* Ag2GaAlS4 [I-4], (101) surface plane, S termination above Ga, from the bulk band edges: r2SCAN electron affinity 4.27 eV
* SrBiO2Br [Cmcm], (101) surface, ending in SrBiO2Br over SrBiO2Br, from the bulk band edges: r2SCAN electron affinity 1.51 eV
* Fe2Se3S [Pm], (100) surface plane, Se termination above Fe, from the bulk band edges: HSE06 electron affinity 4.66 eV
* CaNi4O8 [R-3m], (01-12) surface plane, 2 O termination above CaNi2, from the bulk band edges: HSE06 electron affinity 4.21 eV
* BaSi6ON8 [Imm2], (010) surface plane, 2 N termination above N, from the bulk band edges: HSE06 electron affinity 1.13 eV
* M'-type TmTaO4, (001) surface plane, a half-occupied layer of O termination above O, from the bulk band edges: HSE06 (remark: 4f levels left out) electron affinity 3.10 eV
* Sr4Ga(CN2)N3 [P2_1/c], (001) surface plane, a half-occupied layer of Sr termination above a half-occupied layer of Sr, N, 2 N, Sr, SrGaCN, N, N, SrGaCN, Sr, 2 N, N and 2 Sr, from the bulk band edges: r2SCAN electron affinity 0.25 eV
* NdBO3 [Pnma], (100) surface, ending in BO3 over Nd, from the bulk band edges: HSE06 (remark: 4f levels left out) electron affinity 0.75 eV
* HgCd3Se4 [P-43m], (110) surface plane, HgCdSe2 termination above Cd2Se2, from the bulk band edges: r2SCAN+rVV10 electron affinity 5.37 eV
* α-Zn2V2O7 [C2/c], (001) surface plane, Zn termination above O, from the bulk band edges: r2SCAN electron affinity 4.25 eV
* LiAsO3 [C2/c], (010) surface plane, Li termination above a half-occupied layer of O and Li, from the bulk band edges: r2SCAN electron affinity 3.72 eV
* BiSiSe3 [R-3], (10-17) surface, ending in Se over Se (out of SiSe), Si (out of SiSe), BiSe and Se, from the bulk band edges: HSE06 electron affinity 4.19 eV